DFT results

Task: estimate the DFT (LDA) result for As substituting for Te (6-fold site) in InSbSTe2 in R3m (1 in 14) (remark: doubtful: it includes the strain energy of another functional's geometry).
Answer: ΔE_sub 0.72 eV

Q: What does vdW-DF-C09 give for H incorporated on the O sublattice (H_O) in Cu₂OSe in P-4m2, no. 115 ((001) biaxial strain ε_∥ = -1.6% (ordered-cell indexing), 12.5% H)?
A: The DOS within ~0.4 eV of E_F is 0.388 states/eV per atom.

Experiment gives Ba0.5Sr0.5TiO3 (alloy, Pm-3m) an optical gap of 3.2 eV (film, spin-coated at 8000 rpm on Si(100), annealed 850 C, reflectance Tauc plot).
Task: estimate the DFT-HSE06 result for N incorporated on the O sublattice (N_O) (site 4 of 4) in BaSrTi₂O₆ in P4mm, no. 99 (16.7% N-doped).
Answer: computed widest DOS gap near the Fermi level E_F 1.020 eV, computed E_LUMO − E_HOMO 0.000 eV, net spin magnetisation per cell 1 μB and largest on-site spin moment 0.663 μB

Task: estimate the HSE06@PBE result for a neutral Ge-site vacancy (V_Ge) (site 3 of 3) in Ge₃Sn₂SiN₈ in Pm, no. 6 (supercell size: 28 atoms).
Answer: computed E_LUMO − E_HOMO 0.616 eV, net spin magnetisation per cell 4 μB and largest on-site spin moment 0.349 μB

Q: What does DFT (LDA) give for the β-Si₃N₄(0001) surface in P6₃/m, no. 176 (slab thickness = 7.2 Å)?
A: The VBM depth below vacuum is 5.99 eV.

Task: estimate the rev-vdW-DF2 result for PbZnS₂ in R-3m, no. 166 (with -4.5% equibiaxial strain parallel to (0001) in the ordered crystal's frame).
Answer: computed widest DOS gap near the Fermi level E_F 0.865 eV and computed E_LUMO − E_HOMO 0.865 eV

Q: What does DFT-r2SCAN give for the PtNiSi₂(110) surface in P4mm, no. 99 (slab thickness = 9.2 Å)?
A: The WF is 4.88 eV.

Task: estimate the DFT (LDA) result for the TiW₂(110) surface in C2/m, no. 12 (slab thickness = 7.8 Å).
Answer: DOS within ~0.2 eV of E_F 1.125 states/eV per atom